Crystal & Symmetry & Method & Volume [Å³/atom] \\
\hline
SrCaHf2O6 & #225 & PBE & 14 \\